According to DFT-HSE06, C on Si's site next to interstitial Cu in α-quartz SiO2 [P3221] (charge 0, spin 1/2, about C2 symmetry, nucleus: O with 1 C at 1.28 Å and 1 Si at 1.67 Å, 2.82 Å from the atom with the most spin, mean of 2 alike) has a ¹⁷O hyperfine coupling (Axx + Ayy + Azz)/3 of -13.0 MHz, an A_dip(¹⁷O) (A∥ = A_iso + 2A_dip) of -5.44 MHz, a Voronoi spin population of the atom of 0.017 electrons, an atomic s spin population ρs (PAW sphere) of 0.001 electrons and a p-projected spin magnetization within the atom's PAW sphere of 0.013 electrons.
At the PBEsol on HSE06 geometries level, Au on Hf's site in monoclinic HfO2 [P21/c] (charge 0, spin 1/2, about C1 symmetry, nucleus: O with 1 Au at 1.98 Å and 2 Hf at 2.09 to 2.13 Å, 2.77 Å from the atom with the most spin) (remark: this charge is never the stable one) shows a ¹⁷O hyperfine coupling (Axx + Ayy + Azz)/3 of -4.26 MHz, an A_dip(¹⁷O) (A∥ = A_iso + 2A_dip) of -3.82 MHz, an e²qQ/h for ¹⁷O of -7.12 MHz and a Voronoi spin population of the atom of 0.022 electrons.